DFT results

With r2SCAN meta-GGA, we obtain for Mg₂Rh₄Zn₃ (No. 12) a volume per atom of 14.1 Å³ per atom.
With r2SCAN+rVV10, we obtain for CsLiSbCl₆ (No. 149) an effective mass of electrons in the (001) plane of 7.0 mₑ.
Calculations on Ti₂Rh₉Pd (No. 123) with r2SCAN meta-GGA yield a maximum ρλ over the transport axes of 16.7 ×10⁻¹⁶ Ω m².
With r2SCAN meta-GGA, we obtain for Rb₂CuAsO₄ (No. 11) an average electron effective mass of 0.65 mₑ.